{"formula": "orthorhombic Nb₃CN₂", "sg": "Immm, #71", "xc": "GGA-PBEsol", "remark": "doubtful: it includes the strain energy of another functional's geometry", "energy relative to the Pmmn ordering [meV atom⁻¹]": -13.03}